| Formula | Symmetry | Functional | Remark | Formation energy [eV atom⁻¹] |
|---|---|---|---|---|
| WMoSSe$_{3}$ | P3m1 | optB88-vdW | doubtful: it includes the strain energy of another functional's geometry | -0.66 |
| SrSnZr$_{2}$O$_{6}$ | P4/mmm | SevenNet-0 (machine-learned potential) | - | -2.76 |